Calculated properties

Dy1 O2 Pm1 Se1 [P2_1/m] / DFT-r2SCAN (remark: 4f levels left out) / hull distance: 11 meV per atom / density ρ: 7.15 g/cc
C13H11N3OS [P-1] / r2SCAN+rVV10 / electron effective mass: 8.60 m_0
HoAuSn [F-43m] / DFT-HSE06 (remark: 4f levels left out) / calculated smallest direct band-gap energy Eg,dir: 1.50 eV
Ba2 Br6 Hg1 [P2_1/c] / r2SCAN+rVV10 / EFG Vzz (Ba): 4.78 ×10²¹ V/m² / EFG asymmetry parameter η at the Ba site: 0.27 / absolute value of eQV_zz/h at the barium nucleus: 27.3 MHz / maximum barium nuclear quadrupole resonance (NQR) frequency: 13.8 MHz
Ba1 Ga4 Pd6 [P-6m2] / DFT-r2SCAN / bulk modulus B: 121 GPa
BaUCuAs3 [Cmcm] / r2SCAN+rVV10 / heat of formation: -0.87 eV/atom
As1 Co1 Ta1 [Pnma] / DFT-r2SCAN / mean Co spin magnetic moment including the spin polarization it induces: 0.79 μ_B
double perovskite Ca2CoTeO6 / r2SCAN+U / mean Co spin magnetic moment including the spin polarization it induces: 3 μ_B
Al1 C1 Mn1 V1 [P-3m1] / DFT-r2SCAN / volume: 11.6 A^3/atom
Hf1 O3 Pu1 [Pnma] / r2SCAN shifted to the HSE06 gap / refractive index for 589 nm light polarised parallel to the a-axis: 2.98 / RI at 589 nm (along b): 2.75 / refractive index for 589 nm light polarised parallel to the c-axis: 2.86
Sb1 Sc2 Y1 [Cmcm] / r2SCAN+rVV10 / average Bader volume of Y: 21.7 Å3 / average Bader volume of Sc: 20.6 Å3 / average Bader volume of Sb: 40.6 Å3
Ir2 Y1 Zn3 [P6/mmm] / DFT-r2SCAN / volume: 16.9 A^3/atom
Ag1 Al1 F6 Hg1 [P-31c] / DFT-r2SCAN / energy spacing of the two uppermost valence bands: 0.00 eV
Si7 Ti4 Zn1 [I-4m2] / DFT-r2SCAN / worst-axis ρ0λ: 60.5 ×10⁻¹⁶ Ω m²
Mn1 Ta2 V1 [P4/mmm] / DFT-r2SCAN / CIELAB lightness: 79 / CIELAB a* (+ red, − green): -1 / CIELAB b*: 1 / chroma C*: 2
Ag2 Ba1 Ge1 S1 Te3 [P1] / r2SCAN+rVV10 / occupied S 3p band center relative to the valence band maximum: -3.59 eV